{"formula": "C", "sg": "Fd-3m", "case": "(Be_C–S_C) defect complex, charge -1, spin 1/2, about Cs symmetry, nucleus: C with 4 C at 1.53 to 1.56 Å, 2.48 Å from the atom with the most spin, mean of 2 alike", "xc": "r2SCAN on HSE06 geometries", "Voronoi spin population of the atom [electrons]": 0.022}
{"formula": "tungsten-containing Σ = 3 (111)[1-10] symmetrical tilt (coherent twin) boundary in face-centred cubic Ir", "case": "1.3 solute atoms per nm²", "xc": "GGA-PBEsol", "remark": "the same calculation in r2SCAN missed its lab check", "segregation energy at the most favorable segregation site, referenced to the lowest-energy bulk Ir site (negative means segregation is favorable) [eV]": -0.08}
{"formula": "β-Ga₂O₃", "case": "(C_O–Ca_Ga) defect complex, charge 0, spin 1/2, on the O site with 3 Ga at a mean 1.91 Å and the Ga site with 6 O at a mean 2.00 Å, about C1 symmetry, nucleus: Ga with 6 O at 1.90 to 2.08 Å, 4.45 Å from the atom with the most spin", "xc": "HSE", "remark": "the isotropic part lacks core polarization", "gallium-69 contact hyperfine constant [MHz]": 20.6, "⁶⁹Ga anisotropic hyperfine parameter b (A∥ = a + 2b) [MHz]": 1.31}
{"formula": "(-111) surface of HfF₄", "case": "reaction Hf* + 4 F* + 4 H2(g) → Hf vacancy + HfH4(g) + 4 HF(g) at a top Hf atom (originally bonded to 6 F), 1.78 nm² cell", "xc": "rev-vdW-DF2//r2SCAN+rVV10", "remark": "r2SCAN+rVV10 missed its lab check on which materials etch", "overall reaction energy per atom removed [eV]": 11.76}